Calculated properties

We ran PBEsol on HSE06 geometries on nitrogen on the aluminum site in aluminum nitride (AlN) (charge -3, spin 1/2, about C1 symmetry, nucleus: Al with 4 N at 1.83 to 1.90 Å, 3.64 Å from the atom with the most spin) and found that its quadrupole coupling constant CQ(²⁷Al) is -3.80 MHz and its net spin within the atom's Voronoi cell is 0.003 electrons.